Simulation summary

Task: estimate the DFT-PBEsol result for Ta3VWCr (Imm2).
Answer: D_calc 14.83 g/cm³, avg. NN distance rNN 2.673 angstrom, a 4.421 angstrom, lattice constant b 4.426 angstrom, c-axis lattice parameter 18.99 angstrom and average distance from Ta to its 14 nearest neighbors 2.908 angstrom